{"compound": "wet chemical oxidation of the Si-Si bond in silicon (cluster model SiH2(SiH3)-SiH3) by aqueous HO2⁻", "system": "without extra explicit H₂O, c(etchant) = 1 mol/L, stepwise oxidation route", "method": "ωB97M-V/SMD//B3LYP-D4", "remark": "this method missed its lab check; no saddle was found, so a constrained structure stands in for it; with so few waters the separated reactants lie too high, so the etchant seems too reactive", "G(TS1) − G(separated reactants) for Si–O formation at 25 °C [kJ/mol]": 28.6}
{"compound": "the reaction BCl* → B* + Cl* on Rh(100)", "method": "harmonic transition-state theory on r2SCAN+rVV10//rev-vdW-DF2", "remark": "the same calculation in rev-vdW-DF2 missed its lab check on barriers; the saddle has no imaginary mode on a rigid slab", "log10 of the forward rate constant in s⁻¹ at 200 °C": 10.6, "log10 of the forward rate constant in s⁻¹ at 300 °C": 10.9, "log10 of the forward rate constant in s⁻¹ at 400 °C": 11.1, "log10 kb (s⁻¹ per site, unit coverages) at 300 °C": 2.8}
{"compound": "amorphous In-Ga-Zn oxide (In:Ga:Zn = 3:1:1)", "system": "O atom (bonded to 2 In, 1 Ga and 1 Zn at 1.86 to 2.22 Å), defect-free, quenched sample 6", "method": "r2SCAN", "remark": "such values missed their lab check; a learned potential made the glass", "¹⁷O quadrupole coupling C_Q (eQV_zz/h) [MHz]": -1.96, "quadrupolar asymmetry parameter ηQ": 0.31}
{"compound": "wurtzite gallium mononitride", "system": "interstitial Au atom (Au_i), charge 0, spin 1/2, about C1 symmetry, nucleus: N with 4 Ga at 1.93 to 1.98 Å, 3.08 Å from the atom with the most spin", "method": "DD-PBE0 on HSE06 geometries", "isotropic hyperfine parameter A_iso of ¹⁴N [MHz]": 26.2, "¹⁴N anisotropic hyperfine constant b (A∥ = a + 2b) [MHz]": 2.41, "spin density integrated over the atom's Voronoi cell [electrons]": 0.056}
{"compound": "NH on the Al-precovered (14.3 atoms nm⁻²), Al/Co-terminated CoAl(110) surface", "system": "periodic surface cell of 0.91 square nanometres", "method": "rev-vdW-DF2", "remark": "this method missed its lab check on clean surfaces", "formation energy ΔEf with respect to gaseous NH3 and H2 [eV]": -1.30, "change in adsorption energy relative to the clean surface (positive = weaker binding) [eV]": -0.80}
{"compound": "pentamolybdenum trisilicide", "space_group": "I4/mcm", "system": "structure type W5Si3, shear plane (110), shear direction [1-11], other σij = 0", "method": "r2SCAN", "remark": "this method missed its lab check", "τ_ideal (true shear stress, first peak) [GPa]": 19.4, "theoretical shear strength normalised by the shear modulus": 0.143}
{"compound": "a 3-atom Fe cluster on monolayer 1T-HfS2", "system": "lowest form found, unreacted with the surface", "method": "rev-vdW-DF2", "remark": "the same calculation in r2SCAN+rVV10 missed its lab check; a much lower form may have been missed; the heaped form may be barely stable, or a saddle", "energy per atom to break the cluster up completely into isolated adatoms on the surface [eV]": -0.28, "E_form per atom (vs. bulk metal) [eV]": 1.43, "per-atom atomization energy of the supported cluster, to free atoms and the bare surface [eV]": 3.60}
{"compound": "dangling orbital on arsenic back-bonded to one In and two Ga atoms close to where Al2O3 meets the In0.5Ga0.5As(110) surface", "system": "1.0 Å into the In0.5Ga0.5As from interface 1, the upper (110) face of In0.5Ga0.5As against Al2O3, total charge 0, reaction: As• + H2O → As-OH + H", "method": "r2SCAN", "remark": "one path at one site in one model; the released atom ends up bonded, not free; an end point may not be fully relaxed; the climb out of an intermediate well exceeds this barrier; more than one step, with one saddle converged; not checked against measurements", "reverse barrier [eV]": 0.22}
{"compound": "amorphous-phase InGaZnO4", "system": "O atom (of a hydroxyl; neighbours In at 2.05 Å (which has 6 O), In at 2.12 Å (6 O); H at 0.978 Å; 0.98 Å from the defect) at interstitial H (charge +1; as a hydroxyl; nearest metals Ga at 2.3 Å, In at 2.5 Å, Zn at 2.5 Å, In at 2.8 Å and In at 3.4 Å)", "method": "r2SCAN", "remark": "not checked against measurements; a learned potential made the glass; includes a lasting rearrangement of the glass; without the cell's charged background, about 0.2 eV higher per unit of positive charge; with the core hole its sign may differ", "initial-state chemical shift of the O 1s binding energy from its mean in the defect-free film [eV]": -0.13, "initial-state O 1s core-level shift (CLS) from the same atom's binding energy in the pristine structure [eV]": 0.02}
{"compound": "a 4-layer stack of MoSe2 in AbA CaC BcB CbC stacking", "system": "sites lettered from the bottom, anions in capitals", "method": "rev-vdW-DF2", "remark": "not checked against measurements; sensitive to the choice of valence shells", "interlayer adhesion energy per interface [meV Å⁻²]": 22.73}
{"compound": "an N vacancy with added 2 F near the interface of Si3N4 on the polar faces of GaN", "system": "1.4 Å into the amorphous Si3N4 from interface 2, the N face, (000-1), of GaN against Si3N4", "method": "HSE06", "remark": "one site in one model; this method missed its lab check", "Et − Ev (+1/-1), GaN [eV]": 2.27}
{"compound": "hexagonal boron nitride", "system": "defect pair of a N-on-B antisite defect and a missing B atom (N_B–v_B), at the measured lattice, charge -2, spin 1/2, about C1 symmetry, nucleus: B with 3 N at 1.43 to 1.47 Å, 2.46 Å from the atom with the most spin", "method": "HSE06", "remark": "in a test radical the isotropic part was over 25% off the all-electron value", "smallest-magnitude principal value of the ¹¹B hyperfine tensor [MHz]": -0.66, "middle ¹¹B hyperfine tensor eigenvalue (ordered by magnitude) [MHz]": -2.39, "largest-magnitude principal value of A(¹¹B) [MHz]": -2.91, "core contribution to A_iso(¹¹B) [MHz]": 0.07}
{"compound": "(110) face of bare copper", "system": "ordered monolayer of the thiol C6H6S (R-SH → RS* + ½ H2, R = phenyl), coverage 3.19 molecules nm⁻², 2 per surface cell", "method": "r2SCAN+rVV10 on rev-vdW-DF2 geometries", "remark": "this kind of calculation missed its lab check; without the metal adatoms that real thiolates bind; such changes were mostly too negative; a thicker slab binds a little more weakly; a ring has leant over, and binds through its carbons", "ΔΦ [eV]": -0.53}
{"compound": "thulium-doped HfO2 in the polar Pca2_1 phase, Tm on 6.25% of cation sites with compensating V_O on 1.56% of O sites", "system": "stress-free, one Hf30Tm2O63 SQS, homogeneous ferroelectric reversal along the tetragonal-mediated path", "method": "PBEsol", "remark": "not checked against measurements; the tetragonal structure is distorted", "ferroelectric switching barrier [meV per formula unit]": 61.7, "end-point energy difference of the switching path (final minus initial) at fixed dopant arrangement [meV per formula unit]": 12.9, "Ps = ΔP/2 along the c axis [μC/cm²]": 49.9}
{"compound": "gas-phase protolysis Ru(Me-amd)2(CO)2 + HCOOH → Ru(Me-amd)(HCOO)(CO)2 + HMe-amd", "system": "HMe-amd: N,N'-dimethylacetamidine, Me-amd: N,N'-dimethylacetamidinate", "method": "transition-state theory with Eckart tunneling on PW6B95-D3(BJ)//ωB97X-D3(BJ)", "remark": "the same calculation in ωB97M-V missed its lab check on rates", "log₁₀ of the second-order rate constant (cm³ molecule⁻¹ s⁻¹) in the infinite-pressure limit at 100 °C": -18.3, "log₁₀ of the second-order rate constant (cm³ molecule⁻¹ s⁻¹) in the infinite-pressure limit at 200 °C": -17.7, "log₁₀ of the second-order rate constant (cm³ molecule⁻¹ s⁻¹) in the infinite-pressure limit at 300 °C": -17.2, "log₁₀ of the second-order rate constant (cm³ molecule⁻¹ s⁻¹) in the infinite-pressure limit at 400 °C": -16.8}
{"compound": "interstitial H near the interface of Al2O3 on In-terminated InAs(001)", "system": "0.9 Å into the amorphous Al2O3 from interface 2, the lower cation-terminated (001) face of InAs against Al2O3, bonded to 1 O at charge +1, bonded to 1 Al at charge -1, Fermi level at the VBM of InAs, against H2 molecules", "method": "HSE06", "remark": "one site in one model; includes a wider rearrangement of the stack; not converged with the cell's size; not checked against measurements", "formation energy of the +1 charge state [eV]": -1.49}
{"compound": "elemental tantalum", "space_group": "Im-3m", "system": "substitutional Y dopant (Y_Ta)", "method": "RPBE on r2SCAN geometries", "remark": "not checked against measurements; may not be converged with the cell's size", "Y defect formation energy (reference: elemental bulk Y) [eV]": 1.95}
{"compound": "amorphous indium gallium zinc oxide with an atomic ratio of In:Ga:Zn = 2:1:2", "system": "O atom (bonded to 4 In; 3.75 Å from the defect) at an O vacancy (charge +2; the missing O was bonded to 1 In, 1 Ga and 1 Zn; nearest metals Zn at 2.7 Å, Zn at 2.7 Å, Ga at 2.8 Å, In at 3.1 Å and Ga at 3.6 Å)", "method": "HSE06 on r2SCAN geometries", "remark": "such values missed their lab check; a learned potential made the glass; includes a lasting rearrangement of the glass", "¹⁷O quadrupole coupling C_Q (eQV_zz/h) [MHz]": -3.57}
{"compound": "diamond-cubic germanium", "system": "substitutional Pt dopant (Pt_Ge), at the measured lattice, charge +1, spin 1/2, about C3v symmetry, nucleus: Pt with 4 Ge at 2.41 Å, part of the defect and with the most spin", "method": "DD-PBE0 on HSE06 geometries", "remark": "transition-metal guests' couplings missed their lab check; sensitive to the k-mesh; much of the isotropic part may be the PAW potential's error; rough, as it's sensitive to the k-mesh; the orbital term is left out, and may be large", "isotropic ¹⁹⁵Pt hyperfine coupling constant A_iso [MHz]": -149}
{"compound": "F-terminated Si(110) (one F per surface Si atom)", "system": "etch step F2(g) → F (on the site's own Si and its neighbour Si) + F (on the site's own Si), with the surface's Si-Si parted (the first reaction of F2 near the Si-Si back bond of (*Si)(*SiF)SiF2; once the site has reacted with 1 F2), lateral cell size: 1.25 nm²", "method": "rev-vdW-DF2//r2SCAN+rVV10", "remark": "r2SCAN+rVV10 missed its lab check on barriers; another bond may react more easily", "Ea (from the adsorbed state) [eV]": 0.01, "ETS (relative to separated reactants) [eV]": -0.11, "reverse barrier [eV]": 6.58, "overall activation energy (maximum energy increase from any state to any subsequent state) [eV]": 0.01}
{"compound": "fluorinated α-Al2O3(0001), with 5.1 terminal F and 5.1 bridging F per nm²", "system": "etch step *AlF2 + *O + HF(g) + HF(g) → *AlF2-F + *O-H + HF(g) (HF splitting its H-F bond over AlF2 and O, with a second HF as the proton's relay), 1.37 nm² cell", "method": "r2SCAN+rVV10", "zero-point correction ΔE_ZPE to the adsorption energy of the co-adsorbed reactant pair [eV]": 0.15}
{"compound": "β-carborundum", "system": "substitutional W impurity at the Si site (W_Si), total magnetic moment 0 μB for q = +2 and 1 μB for q = +1", "method": "HISS + one-dimensional multiphonon theory with HSE06 coupling", "remark": "other routes probably dominate; such values missed their lab check badly, and real capture can be far faster", "direct multiphonon hole capture cross-section at 300 K, charge state +1 [cm²]": 1.7e-24}
{"compound": "bare rutile TiO2(110)", "system": "surface Ti atom (bonded to 5 O, and to O of the adsorbate; 1.3 Å below the adsorbate-free surface's top heavy atom; one of 2 alike) beside reacted acetic acid (split into C2H3O2 (on Ti) and H (on O)), coverage 0.87 per nm²", "method": "PBEsol ΔSCF on r2SCAN+rVV10 geometries", "remark": "other products may be lower; less sure, as electrons probably drifted into a level that the hole pulls down; less sure for a transition metal in a compound", "Ti 2p3/2 core-level shift with respect to the substrate line [eV]": 0.18}
{"compound": "substitutional Sn at the Zr site 4.3 Å below the Si-terminated ZrSi2(021) surface", "system": "unit-cell axes c < a < b", "method": "rev-vdW-DF2", "remark": "this method missed its lab check on pure metals", "energy change on replacing one zirconium atom with tin (source: solid α-tin, sink: solid zirconium) [eV]": 5.14}
{"compound": "hafnon (hafnium(IV) silicate)", "system": "substitutional Ni impurity at the Hf site (Ni_Hf), charge -2, spin 1, about C2v symmetry, nucleus: Si with 4 O at 1.61 to 1.64 Å, 3.71 Å from the atom with the most spin, mean of 2 alike", "method": "DD-PBE0 on HSE06 geometries", "spin density integrated over the atom's Voronoi cell [electrons]": 0.001}
{"compound": "a Si dangling bond (backed by two Si and one O) near the interface of HfSiO4 on Si(001)", "system": "0.6 Å into the Si from interface 2, the lower (001) face of Si against HfSiO4, total charge 0, reaction: Si-H + H2O → Si-OH + H2", "method": "HISS + transition-state theory with a kT/h prefactor", "remark": "one path at one site in one model; not checked against measurements", "base-10 logarithm of the zero-point-corrected forward rate in s⁻¹ at 125 °C": -6.5, "base-10 logarithm of the zero-point-corrected forward rate in s⁻¹ at 400 °C": 1.7, "zero-point-corrected log10 of the reverse reaction rate in s⁻¹ at 125 °C": -4.8, "zero-point-corrected log10 of the reverse reaction rate in s⁻¹ at 400 °C": 2.7}
{"compound": "vitreous GeS2", "system": "reaction S-S + CH3OH → S-OCH3 + H-S of one molecule with one S-S bond, single S–S bond (2.06 Å) chosen for a low TS energy, attacked S with 1 S and 1 Ge neighbours, leaving S with 1 S and 1 Ge neighbours at an angle of 100° to the bond", "method": "transition-state theory on r2SCAN+rVV10", "remark": "not checked against measurements; a learned potential made the glass; other bonds change too; the highest of 2 saddles; a higher saddle may lie on the way; no tunnelling or back reaction", "log10 prefactor (s⁻¹, incl. ZPE term, 25 °C)": 12.7, "log10 of the rate constant in s⁻¹ from the pre-reaction complex at 400 °C": -10.3, "common logarithm of the rate per bond in s⁻¹ at sorption equilibrium with 1 bar of gas at 400 °C": -13.3, "log10 prefactor (s⁻¹, incl. ZPE term, 400 °C)": 11.5, "log10 of the rate constant in s⁻¹ from the pre-reaction complex at 900 °C": -1.4, "common logarithm of the rate per bond in s⁻¹ at sorption equilibrium with 1 bar of gas at 900 °C": -6.1}
{"compound": "α-cristobalite SiO2(101) surface with 4.9 single silanol groups per nm²", "system": "N atom (in a molecule with no bond to the surface; bonded to 2 C and Ta; one of 5 alike) of intact adsorbed Ta(NMe2)5, areal coverage of 0.61 per square nanometer", "method": "r2SCAN on r2SCAN+rVV10 geometries", "remark": "at best metastable, as a reacted form is lower", "Bader effective charge of nitrogen in the ground state [e]": -1.26, "q_Bader(N) with the core hole (hole charge included) [e]": -1.19, "Bader electrons gained by the adsorbate upon core-hole creation (overestimates the charge transfer)": 0.05, "range of initial-state N 1s core-level shifts among like atoms (max − min) [eV]": 0.52}
{"compound": "OH-covered monoclinic HfO2(-111) (2.3 terminal OH nm⁻², 2.3 bridging OH nm⁻²)", "system": "band of the Si-O stretch of O bonded to Hf and Si (one mode per cell) at the reacting site after the step O-H* + Si(nPr)Cl3 → O-Si(nPr)Cl2* + HCl, slab model with a cell area of 1.3 nm²", "method": "PBEsol", "remark": "such values missed their lab check in r2SCAN+rVV10; the product may have lower forms", "vibrational frequency in the harmonic approximation [cm⁻¹]": 872}
{"compound": "amorphous InZnO_x (In/Zn = 5/1)", "system": "In atom (bonded to 6 O at 2.12 to 2.25 Å), melt-quench model no. 4, without defects", "method": "HSE06 on r2SCAN geometries", "remark": "such values missed their lab check, which had only other elements; a learned potential made the glass", "nuclear quadrupole interaction constant C_Q(¹¹⁵In) [MHz]": 158}
{"compound": "initially bare Mo(100), after adsorbing 2.5 Br per nm²", "system": "0.79 nm² cell", "method": "r2SCAN+rVV10", "remark": "r2SCAN+rVV10's magnetism here may be an artefact; this method missed its lab check on level shifts", "Φ [eV]": 4.16, "Δφ vs. the unmodified surface [eV]": 0.00}
{"compound": "hydroxylated MgO(111), with 13.1 bridging OH per nm²", "system": "Hf atom (bonded to 4 N, and to O of the surface) of intact adsorbed Hf(NMe2)4, coverage 1.09 per nm²", "method": "PBEsol ΔSCF on r2SCAN+rVV10 geometries", "remark": "its lab check passed, but had no case like this; its calibration, in a metal, may not carry over; less sure for a transition metal in a compound", "Hf 4f7/2 BE (vs. E_vac of the adsorbate-free surface, one-point calibration to experiment) [eV]": 18.46}